DFT results

Calculations on ordered SrS0.8Se0.2 (C2/m) with DFT (LDA) (remark: doubtful) yield an electron effective mass of 0.38 electron masses. With revTPSS, we obtain for AgBO2 (I-42d) an electron effective mass of 0.46 electron masses. Calculations on AgLiMoO4 (I-4) with TM yield an electron effective mass of 0.87 electron masses. With DFT-PBEsol, we obtain for ferroelectric AsCsH2O4 an electron effective mass of 0.53 electron masses. Calculations on CdMg2Te4Zn (Cm) with DFT (LDA) yield an electron effective mass of 0.12 electron masses. Calculations on Zn3Cd3S2SeTe3 (Cm) with DFT-r2SCAN yield an electron effective mass of 0.12 electron masses. With DFT-r2SCAN, we obtain for As4Ir4Se3Te (R3) an electron effective mass of 0.99 electron masses. With BLYP+U, we obtain for BiLu2O8V (I-4) (remark: doubtful) an electron effective mass of 5.35 electron masses. With DFT-PBEsol, we obtain for Cu2I4BrCl (Pm) an electron effective mass of 1.83 electron masses. With DFT-HSE06, we obtain for NiO3Sr (P6_3mc) an electron effective mass of 1.57 electron masses. With DFT-r2SCAN, we obtain for Cd4HgS4Se (Cm) an electron effective mass of 0.11 electron masses. Calculations on AgAuK2S2 (C2/m) with DFT-PBEsol yield an electron effective mass of 0.39 electron masses. With r²SCAN+D3(BJ)-ATM, we obtain for Cd3MgS2Se2 (R3m) an electron effective mass of 0.15 electron masses. Calculations on a sheet of ZrSnSe4 (Cmc21) (2 layers) with DFT (LDA) yield an electron effective mass of 0.48 electron masses. Calculations on Fr2I5Tl3 (C2/m) with r²SCAN+D3(BJ)-ATM yield an electron effective mass of 0.91 electron masses. Calculations on MgS2C2O6F6 (R-3) with TASK yield an electron effective mass of 2.58 electron masses. With WC, we obtain for Ag2CaLa2SrTe6 (Pm) an electron effective mass of 0.42 electron masses. With MS-B86bl, we obtain for Na5H4F (C2/m) an electron effective mass of 0.57 electron masses. Calculations on an ultrathin sheet of GaIn5S3Se3 (Cm) (1 layer thick) with r²SCAN+D3(BJ) yield an electron effective mass of 0.24 electron masses. Calculations on Cd4Mg2Se5Te (Cm) with DFT-PBEsol yield an electron effective mass of 0.09 electron masses. Calculations on a sheet of RaGa2Br6 (R3) (4 layers) with r²SCAN+D3(BJ) yield an electron effective mass of 1.04 electron masses. Calculations on MgAg2GeSe4 (I-4) with DFT-HSE06 yield an electron effective mass of 0.15 electron masses. With DFT-r2SCAN, we obtain for Ba2CuAg3O4 (C2/m) an electron effective mass of 1.09 electron masses. With SG4, we obtain for Sr5N2S2 (C2/m) an electron effective mass of 0.27 electron masses.